DFT results

- AgTaF6 [P-31c]: r2SCAN phonon cut-off frequency ν_max 686 cm⁻¹, first moment of the normalized phonon density of states 252 cm⁻¹, θ_D (from mean phonon frequency) 484 K, width of the widest forbidden frequency range between phonon bands 260 cm⁻¹, zero-point energy (ZPE) 46.9 meV per atom, gravimetric heat capacity at constant volume (298 K) 0.418 J g⁻¹ K⁻¹
- tetragonal Ga5CoU [P4/mmm, No. 123]: r2SCAN phonon cut-off frequency ν_max 259 cm⁻¹, first moment of the normalized phonon density of states 154 cm⁻¹, θ_D (from mean phonon frequency) 295 K, width of the widest forbidden frequency range between phonon bands 0 cm⁻¹, zero-point energy (ZPE) 28.6 meV per atom, gravimetric heat capacity at constant volume (298 K) 0.257 J g⁻¹ K⁻¹
- tetragonal NbEuNaKO5 [P4/nmm, No. 129]: r2SCAN phonon cut-off frequency ν_max 844 cm⁻¹, frequency of the highest longitudinal optical (LO) mode at the Γ point 838 cm⁻¹, first moment of the normalized phonon density of states 307 cm⁻¹, θ_D (from mean phonon frequency) 589 K, width of the widest forbidden frequency range between phonon bands 40 cm⁻¹, zero-point energy (ZPE) 57.1 meV per atom
- monoclinic MoCuO3F2 [P21/m, No. 11]: r2SCAN phonon cut-off frequency ν_max 1023 cm⁻¹, frequency of the highest longitudinal optical (LO) mode at the Γ point 1023 cm⁻¹, first moment of the normalized phonon density of states 353 cm⁻¹, θ_D (from mean phonon frequency) 676 K, width of the widest forbidden frequency range between phonon bands 29 cm⁻¹, zero-point energy (ZPE) 65.6 meV per atom
- orthorhombic GaScBa2O5 [Imma, No. 74]: r2SCAN phonon cut-off frequency ν_max 817 cm⁻¹, frequency of the highest longitudinal optical (LO) mode at the Γ point 817 cm⁻¹, first moment of the normalized phonon density of states 288 cm⁻¹, θ_D (from mean phonon frequency) 553 K, width of the widest forbidden frequency range between phonon bands 15 cm⁻¹, zero-point energy (ZPE) 53.6 meV per atom
- orthorhombic GeRuS [Pmn21, No. 31]: r2SCAN phonon cut-off frequency ν_max 438 cm⁻¹, frequency of the highest longitudinal optical (LO) mode at the Γ point 438 cm⁻¹, first moment of the normalized phonon density of states 246 cm⁻¹, θ_D (from mean phonon frequency) 473 K, width of the widest forbidden frequency range between phonon bands 24 cm⁻¹, zero-point energy (ZPE) 45.8 meV per atom
- β-tungsten monoboride: r2SCAN phonon cut-off frequency ν_max 717 cm⁻¹, first moment of the normalized phonon density of states 365 cm⁻¹, θ_D (from mean phonon frequency) 700 K, width of the widest forbidden frequency range between phonon bands 252 cm⁻¹, zero-point energy (ZPE) 67.8 meV per atom, gravimetric heat capacity at constant volume (298 K) 0.192 J g⁻¹ K⁻¹; vs lab value: WB (I41/amd): Debye temperature 391 K (calorimetric, low-temperature specific heat)
- orthorhombic CoBa2O4 [Pnma, No. 62]: r2SCAN+U phonon cut-off frequency ν_max 727 cm⁻¹